Calculated properties

| Formula | Symmetry | Case | Functional | Result |
|---|---|---|---|---|
| alpha-cesium chloride | No. 221 | (2 1 1) surface plane, outermost layer CsCl, subsurface CsCl | r2SCAN+rVV10 | outer atoms move out from slab middle (Cs) -0.04 Å; outer atoms move out from slab middle (Cl) -0.03 Å |
| h-boron nitride | No. 194 | nitrogen-site vacancy (V<sub>N</sub>) | HSE06 | zero phonon line (hole capture at charge 0) 3.31 eV; relaxation energy (hole capture at charge 0) 0.81 eV; mean phonon energy (hole capture at charge 0) 103 meV; lower bound on the Huang Rhys factor (hole capture at charge 0) 7.9; classical barrier to nonradiative capture (hole capture at charge 0) 1.92 eV; emission peak if radiative (hole capture at charge 0) 2.50 eV |